DFT results

La4S2TeSeH4 (No. 12), +1.5% isotropic strain within the (010) plane by DSH+SOC → calculated band gap 2.89 eV
ZnTe (P63mc), at 4 GPa by GW (G₀W₀@r2SCAN) → calculated band gap 2.81 eV [experiment: ZnTe (F-43m) at ambient pressure: band gap 2.26 eV (bulk)]
NaScCdCl6 (No. 143) by r2SCAN → calculated band gap 3.01 eV
InGa5P6 (Pmm2) by HSE06 → calculated band gap 2.19 eV
Heusler TiCo2Ga, ε_biax = +4.5% in the (001) plane, all other strains zero by PBEsol → calculated band gap 0.00 eV
NbIrGa (No. 189) by MS2 → calculated band gap 0.00 eV
inverse perovskite Sc3InN by HSE06 → calculated band gap 0.00 eV
CaLaAgSe3 (P21/m), on the lattice of CaLaAgTe3 by TASK → calculated band gap 2.31 eV
SnZr3STe7 (No. 156), -3.6% isotropic strain within the (0001) plane by MS-PBEl → calculated band gap 0.00 eV
Rb2HOCl (No. 11) by HSE06 → calculated band gap 5.21 eV
Cd2Mg3S2Te3 (R3m), +2% biaxial strain in the (0001) plane by TASK → calculated band gap 2.07 eV
Ca6Cu2AuBi3 (No. 71) by vdW-DF3-opt2 → calculated band gap 0.00 eV
Ta2V2AlSn (C2/m) by OFR2 → calculated band gap 0.00 eV
NaBrF2 (P63/mmc) by DD-RSH-CAM → calculated band gap 6.07 eV
Pt2Au (No. 71) by rSCAN → calculated band gap 0.00 eV
Hf4SiC2P (No. 187) by HSE06 → calculated band gap 0.00 eV